{"compound": "Pb₂ZrTiO₆", "space_group": "P4mm", "system": "+1.5% uniaxial strain parallel to [100]", "method": "r2SCAN", "remark": "doubtful", "average electron effective mass [mₑ]": 0.90}
{"compound": "TaSbO₅", "space_group": "I4mm", "method": "PBE", "average electron effective mass [mₑ]": 0.96}
{"compound": "Na₂LiS₃", "space_group": "Amm2", "system": "(001) biaxial strain, ε = -2%", "method": "RPBE", "average electron effective mass [mₑ]": 0.32}
{"compound": "Sn2Ge2P2IBr", "system": "sheet, -0.75% biaxial strain in its plane", "method": "PBEsol", "average electron effective mass [mₑ]": 0.20}